Computed values

crystal & symmetry & method & cell volume per atom [Å^3/atom] \\
\hline
Nb12InSi4C6Bi & P-6 & r2SCAN meta-GGA & 14.7 \\
KNi₄P₃ & P4/mmm, #123 & r2SCAN meta-GGA & 15.7 \\
Ir₂₄Zn₁₃Si₁₁ & P3̄m1, #164 & r2SCAN meta-GGA & 13.1 \\
Ti₅C₄N & C2/m, #12 & r2SCAN meta-GGA & 10.0 \\
NiPtP₄ & P1̄, #2 & r2SCAN+D4 & 15.6 \\
Pt₃Ag₃Ga & P6̄m2, #187 & r2SCAN meta-GGA & 16.9 \\
ZnAl2GeAs4 & I-42m & HSE06 hybrid DFT & 22.8 \\
Ag₂₀Bi₂RhThF₃₂ & I4̄2m, #121 & r2SCAN meta-GGA & 14.8 \\